DFT results

When monoclinic Pd4CaSrAs4 (space group C2/m) is calculated with DFT-PBEsol, the average Pd-site bond length (4 nearest neighbors) is 2.519 Å.